DFT results

Compound	Functional	d_min(C–Rh), adsorbate C to surface Rh [Å]	d_min(O–Rh), adsorbate O to surface Rh [Å]	Longest C–H bond in the adsorbed species [Å]	r_max(C–C), adsorbate-internal bonds [Å]	d(C–O) in the adsorbate [Å]
CHCCCHCHO adsorbed on Rh(100)	rev-vdW-DF2	2.06	2.02	1.10	1.44	1.33